First-principles data

1T-NbS2 (space group P-3m1) / MN12-L / DOS near EF (about ±0.4 eV) 0.525 states/eV per atom
rhombohedral Ir2CoGa4 (space group R-3m), neutral iridium-on-gallium antisite defect (IrGa) (11-fold site), supercell of 28 atoms / PBEsol / DOS near EF (about ±0.4 eV) 0.606 states/eV per atom
tetragonal Cs2AgPbCl6 (space group I4/m) / HSE06 / DOS near EF (about ±0.4 eV) 0.116 states/eV per atom
orthorhombic Hf3GaC (space group Cmcm), manganese substitutional on hafnium (MnHf) (14-fold site), Mn doping level: 5.56% / rMS-RPBEl (remark: doubtful: the run may have ended in a false, metastable or unconverged electronic or spin state) / DOS near EF (about ±0.4 eV) 0.597 states/eV per atom / net spin magnetic moment per cell 0.001 Bohr magnetons / maximum spin magnetic moment on a single atom 0.001 Bohr magnetons
monoclinic Ta2PdS6 (space group C2/m) / OFR2 / DOS near EF (about ±0.4 eV) 0.117 states/eV per atom
Sc4SeS3 (space group Pm-3m) / r2SCAN / DOS near EF (about ±0.4 eV) 0.569 states/eV per atom
rhombohedral PbRu2TiO6 (space group R3), tin substitutional on lead (SnPb), 1-in-4 replacement / HSE06 / DOS near EF (about ±0.4 eV) 0.040 states/eV per atom / spin polarization P close to the Fermi level -61.41 % / net spin magnetic moment per cell 6 Bohr magnetons / maximum spin magnetic moment on a single atom 1.036 Bohr magnetons
B1 HfN, antimony substitutional on hafnium (SbHf), 1-in-27 replacement / TASK / DOS near EF (about ±0.4 eV) 0.268 states/eV per atom
TaNi6Zn (space group P4/mmm) / r2SCAN+rVV10 / DOS near EF (about ±0.4 eV) 0.746 states/eV per atom
Fe4CoPd2Ni (space group P4/mmm) / PBEsol / DOS near EF (about ±0.4 eV) 0.956 states/eV per atom / spin polarization P close to the Fermi level -42.64 % / maximum spin magnetic moment on a single atom 2.753 Bohr magnetons
rhombohedral Mg3ZrCu4 (space group R-3m), scandium substitutional on zirconium (ScZr), 1-in-4 replacement / r2SCAN+SOC / DOS near EF (about ±0.4 eV) 0.422 states/eV per atom
tetragonal Ba7Bi3O2 (space group I4/mmm), neutral barium vacancy (VBa) (site 2 of 3), supercell of 24 atoms / PBEsol / DOS near EF (about ±0.4 eV) 0.092 states/eV per atom
B2 PdAl (space group Pm-3m), gallium substitutional on aluminum (GaAl), 1-in-16 replacement / r2SCAN / DOS near EF (about ±0.4 eV) 0.322 states/eV per atom
trigonal Al4N2PAs (space group P3m1), neutral interstitial lithium (Li(i)), supercell of 32 atoms / r2SCAN / DOS near EF (about ±0.4 eV) 0.124 states/eV per atom
Ge8SiC (space group Imm2), Sb substituting for Si, 1 in 5 / GFN1-xTB (tight binding) / DOS near EF (about ±0.4 eV) 0.173 states/eV per atom
tetragonal ZrAuGe2 (space group P4/mmm), lithium substitutional on gold (LiAu), 1-in-8 replacement / PBEsol / DOS near EF (about ±0.4 eV) 0.430 states/eV per atom